At the r2SCAN+U+rVV10 level, Ti2BrCl3 (No. 31) shows a Curie Weiss temperature of -152 K.